First-principles data

crystal  symmetry  theory  energy of formation [eV/atom]
tetragonal Ag<sub>8</sub>Ge  I4/mmm  DFT-r2SCAN  0.06